{"formula": "VZnLa2O6", "sg": "P4/mmm", "xc": "MACE-MPA-0 (machine-learned potential)", "remark": "without LO-TO splitting", "highest Γ-point phonon frequency [1/cm]": 645}